First-principles data

| Formula | System | Method | Remark | ω_harm (lowest mode of the band) [1/cm] | Upper end of the band's harmonic frequency range [1/cm] |
|---|---|---|---|---|---|
| α-cristobalite SiO2(101) with 4.9 single silanols per nm² | band of the rock of SiH3 bonded to O (2 modes per cell) at the reacting site before the step O-SiH3* + H2O → O-SiH2(OH)* + H2 (earlier: SiH3(NiPr2) binds at O-H and loses NiPr2 as HNiPr2), 1.6 nm² cell | r²SCAN+rVV10 | such values missed their lab check in r2SCAN+rVV10 | 732 | 749 |
| β-Si3N4(0001) with 6.0 NH2 and 6.0 NH per nm² | band of the scissor of NH2 bonded to Si (2 modes per cell) at the reacting site before the step N-H* + SiMe3Cl → N-SiMe3* + HCl, 1.5 nm² cell | r²SCAN+rVV10 | such values missed their lab check in r2SCAN+rVV10 | 1524 | 1529 |
| Si(100)-(2×1), with one H on each dimer atom | band of the rock of CH3 bonded to N (mixed with the rock of CH3 bonded to C; the lower in wavenumber of 2 such; 2 modes per cell) at the reacting site after the step Si-H* + Hf(NEtMe)4 → Si-NEtMe* + HfH(NEtMe)3, 1.2 nm² cell | r²SCAN+rVV10 | the product may have lower forms | 1106 | 1139 |